Calculated properties

formula & symmetry & system & functional & remark & result \\
\hline
dissociation of adsorbed cyclo[CH(O)CHCH$_2$CH$_2$CHCH] into cyclo[CH(O)CHCH$_2$CHCHCH]* and H* on Rh(211) & - & - & r²SCAN+rVV10//rev-vdW-DF2 & the same calculation in rev-vdW-DF2 missed its lab check; the slab's lower magnetic state isn't used & reaction barrier measured from the adsorbed reactant 0.15 eV \\
N at the coincidence interface of Cu(111) with Ta-terminated WC-type TaN(0001) & - & one solute atom per 0.66 nm², matched at 4:3 surface cells, rotated by 30°, TaN strained by -0.6% and -0.6% & r2SCAN & not checked against measurements; an idealized interface, with no sites tried inside the TaN & segregation energy at the most stable site, relative to an interstitial site in bulk Cu (negative = favorable segregation) -2.77 eV \\
gaseous GeCl(OH)3⁺ & - & doublet, cation of: chlorotrihydroxygermane & ωB97X-D3(BJ) & - & lowest net Hirshfeld spin on a coordinated OH group 0.00; maximum spin population on an individual hydroxide ligand from Hirshfeld analysis 0.50 \\
NHCl⁺ + Cl + 2e⁻ channel in electron ionization of gaseous NHCl$_2$ & - & - & B2GP-PLYP-D3(BJ)//ωB97X-D3(BJ) & not checked against measurements; a ground state's spin is unsure & thermochemical threshold E$_{th}$(0 K) 12.32 eV \\
the reaction Al(C2H5)(EtCp)* → Al(EtCp)* + C2H5* on Al/Ni-terminated NiAl(110) & - & - & harmonic transition-state theory on optB88-vdW//rev-vdW-DF2 & the same calculation in rev-vdW-DF2 missed its lab check on barriers & log10 of the forward rate constant in s⁻¹ at 200 °C 9.1; log10 of the forward rate constant in s⁻¹ at 300 °C 9.6; log10 of the forward rate constant in s⁻¹ at 400 °C 9.9; log10 of the site-normalized backward rate constant in s⁻¹ at unit coverages, 300 °C 9.1 \\
clean TiN(100) & - & reaction SiMe(NMe2)3 → SiMe(NMe2)2* + NMe2* (SiMe(NMe2)3 = tris(dimethylamino)(methyl)silane), 1.16 nm² cell & rev-vdW-DF2//r²SCAN+rVV10 & r2SCAN+rVV10 missed its lab check on barriers & reaction barrier from the adsorbed state 0.56 eV; apparent activation energy relative to the separated reactants -0.44 eV \\
amorphous Ga$_2$O$_3$ & - & Ga atom (bonded to 4 O; 3.90 Å from the defect) at an O vacancy (charge 0; the missing O was bonded to 4 Ga; nearest metals Ga at 1.5 Å, Ga at 1.8 Å, Ga at 2.3 Å, Ga at 2.3 Å and Ga at 3.4 Å) & r2SCAN & such values missed their lab check; a learned potential made the glass & ⁷¹Ga quadrupolar coupling constant C_Q -19.1 MHz; EFG asymmetry parameter η 0.19 \\
gaseous PdMe & - & name: methylpalladium & binary-encounter-Bethe (BEB) theory on Hartree-Fock orbitals with an ωB97M-V threshold & not checked against measurements; Hartree-Fock's electronic state may differ from DFT's & total electron-impact ionization cross section Q$_{ion}$(50 eV) 8.68 Å²; total electron-impact ionization cross section Q$_{ion}$(70 eV) 9.12 Å²; total electron-impact ionization cross section Q$_{ion}$(100 eV) 8.95 Å²; total electron-impact ionization cross section Q$_{ion}$(200 eV) 7.31 Å²; total electron-impact ionization cross section Q$_{ion}$(500 eV) 4.44 Å²; total electron-impact ionization cross section Q$_{ion}$(1000 eV) 2.73 Å² \\
gas-phase dissociation HfCl2(OMe)⁺ → HfCl(OMe)⁺ + Cl & - & - & ωB97M-V//ωB97X-D3(BJ) & not checked against measurements & dissociation energy at 0 K 4.88 eV \\
solution-phase equilibrium CH$_3$O$_3$S⁻ + [Ni(H$_2$O)$_6$]²⁺ ⇌ [Ni(CH$_3$O$_3$S)(H$_2$O)$_5$]⁺ + H$_2$O (solvent: water) & - & ligand, in any protonation state: methanesulfonate & ωB97M-V/SMD//B3LYP-D4 with no outer waters & this method missed its lab check; the method's mean absolute error on like measurements is 8.1 log units & log K for binding at 25 °C 3.1; standard reaction Gibbs energy at 25 °C -17.9 kJ mol⁻¹ \\
Cu & Fm$\bar{3}$m & suspended (110)-oriented film, 2.28 nm in thickness,, 18 atomic layers & r2SCAN & - & relaxed interlayer distance between layers 1 and 2 from the top 1.140 Å; relaxed interlayer distance between layers 2 and 3 from the top 1.318 Å; relaxed interlayer distance between layers 3 and 4 from the top 1.247 Å \\
a free-standing (001) film of 6 cation layers cut from brookite (Pbca) TiO2 & - & indexed on a 9.2 × 5.4 × 5.1 Å cell, with 2 HF taken up on each face per 50 Å² cell & r²SCAN on r²SCAN+rVV10 geometries & not checked against measurements; these methods wrongly put other TiO2 phases below rutile & excess energy over bulk rutile (space group P42/mnm) and isolated HF at 0 K -16.7 meV per cation; relative energy of the corresponding bulk phase (bulk rutile, P42/mnm, taken as zero) -28.7 meV per cation \\
conversion of adsorbed Al(CH3)2Cl and adsorbed RuCl2(CO)3 into adsorbed Al(CH3)2Cl2 and adsorbed RuCl(CO)3 on Al-terminated RuAl(100) & - & - & RPBE//rev-vdW-DF2 & this method puts whole depositions too far uphill & energy change of the surface reaction, each species adsorbed on its own -0.14 eV \\
the gas-phase dissociation SbH2Br → SbH2 + Br & - & - & PBE0-D3(BJ)//ωB97X-D3(BJ) & not checked against measurements & bond strength (BDE, 0 K) 2.72 eV \\
(3 NH$_2$ + NH$_3$)/AlN(0001) with one adsorbate atop every surface Al & - & band of the torsion of NH2 bonded to Al (mixed with the wag of NH2 bonded to Al; the lower in wavenumber of 2 such; one mode per cell), 1.0 nm² cell & rev-vdW-DF2 & the slab has an unscreened polarization field & vibrational frequency in the harmonic approximation 541 cm^-1 \\
bare β-Si3N4(0001) & - & surface Si atom (bonded to 3 N, and to Cl of the adsorbate; 0.3 Å below the adsorbate-free surface's top heavy atom; one of 3 alike) beside the adsorbed product of the step HfCl4 → HfCl3* + Cl*, coverage 0.67 per nm² & HSE06 ΔSCF on r²SCAN+rVV10 geometries & its lab check passed, but had no case like this; the surface is metastable, as it has a lower form; the product may have lower forms & binding energy E$_b$ of the silicon 2p3/2 level with respect to the vacuum level of the surface without adsorbates (calibrated to one measured line) 108.16 eV; Si 2p3/2 BE shift from the substrate signal 1.34 eV \\
a-SiO$_2$ with an OH site density of 4.1 sites/nm² & - & reaction O-[C3H9Si]* + MoCp2H2 → O-MoH(C5H5)2* + [C3H9Si]H (MoCp2H2 = bis(cyclopentadienyl)dihydridomolybdenum) at a full inhibitor layer of (dimethylamino)trimethylsilane (bound by SiMe3(NMe2) + H* → SiC3H9* + C2H7N; 2.8 per nm²), 1.45 nm² cell, gas at 10 Pa & transition-state theory on rev-vdW-DF2//r²SCAN+rVV10 & not checked against measurements; a spectator ligand has slipped on or left its metal; one patch of a glass that a learned potential made; the slab has a lower form; with estimated vibrations & E$_a$(from adsorbed state, 250 °C) in the Arrhenius rate law 3.54 eV; log10(k/s⁻¹) from the adsorbed state at 250 °C -21.3; log k$_b$ (base 10, backward reaction, s⁻¹) at 250 °C -3.2; log10 of the fraction of impinging molecules that react at 250 °C -34.5 \\
wurtzite GaN with Y on 8.33% of the cation sites & - & (0001) film at +3% biaxial strain, one quasi-random Ga44Y4N48 cell, single domain & r2SCAN & not checked against measurements & elastic stiffness coefficient c11 (Voigt notation) 275 GPa; elastic stiffness coefficient c12 (Voigt notation) 94 GPa; elastic stiffness coefficient c13 (Voigt notation) 90 GPa; elastic stiffness coefficient c33 (Voigt notation) 287 GPa; elastic stiffness coefficient c44 (Voigt notation) 94 GPa \\
bare (001)-oriented monoclinic WO$_3$ surface & - & ordered monolayer of the phosphonic acid C11H25O3P (R-PO(OH)2 → RPO3H* + H*, R = undecyl, H* on a surface anion), 3.69 molecules per nm², 2 per cell & rev-vdW-DF2 & this kind of calculation missed its lab check; such tilts were far too large; protons moved, so the layer isn't quite the equation's product & average inclination of the tails to the substrate normal 50 ° \\
bare Mo(110) surface & - & reaction BuPO3H2 → C4H10O3P* + H* (by C-H scission; BuPO3H2 = butylphosphonic acid), 1.12 nm² cell, gas at 10 Pa & transition-state theory on rev-vdW-DF2//r²SCAN+rVV10 & this method missed its lab check on sticking probabilities; assumes that the H is carried off; with estimated vibrations & log10 of the site-normalized net reaction rate in s⁻¹ at 150 °C, with competing channels neglected 4.3; log10 of the site-normalized net reaction rate in s⁻¹ at 250 °C, with competing channels neglected 4.3; log10 of the site-normalized net reaction rate in s⁻¹ at 350 °C, with competing channels neglected 4.3; log10 of the site-normalized net reaction rate in s⁻¹ at 450 °C, with competing channels neglected 4.2 \\
electron-impact fragmentation of C$_3$H$_6$ gas into a rearranged CH$_3$CHCH⁺ cation and the atomic anion H⁻ & - & parent molecule: propene & CCSD(T)//ωB97X-D3(BJ) & not checked against measurements & thermochemical threshold E$_{th}$(0 K) 11.41 eV \\
amorphous InGaZnO4 (cooled at 270 K/ps) & - & O atom (bonded to 1 In, 1 Ga and 1 Zn at 1.84 to 2.08 Å), defect-free, quenched sample 8 & r2SCAN & such values missed their lab check; a learned potential made the glass & ¹⁷O QCC (C_Q) 4.32 MHz; EFG asymmetry parameter η 0.75 \\
(100) face of β-ZrF$_4$ & - & reaction Zr(CH3)2* + F* + CH4(g) → Zr(CH3)3* + HF(g) at a top Zr atom (originally bonded to 6 F), 1.54 nm² cell & r²SCAN+rVV10 & not checked against measurements & ligand uptake energy (negative = exothermic) 3.13 eV \\
layered hexagonal (held flat) ZnO with Be on 50% of the cation sites & - & stress-free, one quasi-random Zn24Be24O48 cell & HSE06 on r²SCAN+rVV10 geometries & not checked against measurements & total energy difference with respect to the wurtzite phase 208.1 meV per formula unit \\